According to PBEsol on r2SCAN geometries, platinum in place of an tungsten atom in amorphous WSi2 (mean value over the sites sampled) (remark: not checked against measurements; a learned potential made the glass; sites were chosen for an easy hop of the host's atom) has a vacancy binding energy, E_b, with a neighbouring W vacancy (positive if attractive) of 0.42 eV, a barrier to jump into a neighbouring W vacancy of 1.46 eV and a vacancy-assisted diffusion activation energy measured from the W self-diffusion value (difference of migration barriers, less the binding to the vacancy) of -1.31 eV.
At the RPBE on r2SCAN geometries level, silver in place of an tungsten atom in amorphous Ru46W28N26 (mean value over the sites sampled) (remark: not checked against measurements; a learned potential made the glass; only 2 sites gave a value; sites were chosen for an easy hop of the host's atom) shows a vacancy binding energy, E_b, with a neighbouring W vacancy (positive if attractive) of -0.22 eV.
At the RPBE on r2SCAN geometries level, lithium in place of an tungsten atom in amorphous Ta40W35Si25 (mean value over the sites sampled) (remark: not checked against measurements; a learned potential made the glass; only 1 site gave a value; sites were chosen for an easy hop of the host's atom) shows a vacancy binding energy, E_b, with a neighbouring W vacancy (positive if attractive) of 0.04 eV, a barrier to jump into a neighbouring W vacancy of 1.27 eV and a vacancy-assisted diffusion activation energy measured from the W self-diffusion value (difference of migration barriers, less the binding to the vacancy) of -1.36 eV.
According to r2SCAN meta-GGA, Zn on W's site in amorphous WSi2 (mean over sites) (remark: not checked against measurements; a learned potential made the glass; some hops differ from the host atom's; only 2 sites gave a value; sites were chosen for an easy hop of the host's atom) has a vacancy binding energy, E_b, with a neighbouring W vacancy (positive if attractive) of 0.31 eV and a vacancy-assisted diffusion activation energy measured from the W self-diffusion value (difference of migration barriers, less the binding to the vacancy) of -1.50 eV.
According to PBEsol on r2SCAN geometries, Rh on W's site in amorphous WN (mean over sites) (remark: not checked against measurements; a learned potential made the glass; some hops differ from the host atom's; only 2 sites gave a value; sites were chosen for an easy hop of the host's atom) has a vacancy binding energy, E_b, with a neighbouring W vacancy (positive if attractive) of -0.14 eV.
At the PBEsol on r2SCAN geometries level, niobium in place of an tungsten atom in amorphous W64B20N16 (mean value over the sites sampled) (remark: not checked against measurements; a learned potential made the glass; sites were chosen for an easy hop of the host's atom) shows a vacancy binding energy, E_b, with a neighbouring W vacancy (positive if attractive) of 0.46 eV, a barrier to jump into a neighbouring W vacancy of 0.46 eV and a vacancy-assisted diffusion activation energy measured from the W self-diffusion value (difference of migration barriers, less the binding to the vacancy) of -0.73 eV.
According to r2SCAN meta-GGA, gold in place of an tungsten atom in amorphous W36Si14N50 (mean value over the sites sampled) (remark: not checked against measurements; a learned potential made the glass; some hops differ from the host atom's; only 2 sites gave a value; sites were chosen for an easy hop of the host's atom) has a vacancy binding energy, E_b, with a neighbouring W vacancy (positive if attractive) of 0.84 eV.
According to r2SCAN meta-GGA, gallium in place of an tungsten atom in amorphous W64B20N16 (mean value over the sites sampled) (remark: not checked against measurements; a learned potential made the glass; only 2 sites gave a value; sites were chosen for an easy hop of the host's atom) has a vacancy binding energy, E_b, with a neighbouring W vacancy (positive if attractive) of 0.32 eV, a barrier to jump into a neighbouring W vacancy of 0.22 eV and a vacancy-assisted diffusion activation energy measured from the W self-diffusion value (difference of migration barriers, less the binding to the vacancy) of -0.99 eV.
According to r2SCAN meta-GGA, gallium in place of an tungsten atom in amorphous W2C (mean value over the sites sampled) (remark: not checked against measurements; a learned potential made the glass; only 1 site gave a value; sites were chosen for an easy hop of the host's atom) has a vacancy binding energy, E_b, with a neighbouring W vacancy (positive if attractive) of -1.27 eV, a barrier to jump into a neighbouring W vacancy of 0.79 eV and a vacancy-assisted diffusion activation energy measured from the W self-diffusion value (difference of migration barriers, less the binding to the vacancy) of 1.04 eV.
According to PBEsol on r2SCAN geometries, potassium in place of an tungsten atom in amorphous W36Si14N50 (mean value over the sites sampled) (remark: not checked against measurements; a learned potential made the glass; only 1 site gave a value; sites were chosen for an easy hop of the host's atom) has a vacancy binding energy, E_b, with a neighbouring W vacancy (positive if attractive) of 0.94 eV.
At the r2SCAN meta-GGA level, gold in place of an tungsten atom in amorphous Ni55W45 (mean value over the sites sampled) (remark: not checked against measurements; a learned potential made the glass; only 1 site gave a value; sites were chosen for an easy hop of the host's atom) shows a vacancy binding energy, E_b, with a neighbouring W vacancy (positive if attractive) of 0.36 eV and a barrier to jump into a neighbouring W vacancy of 0.35 eV.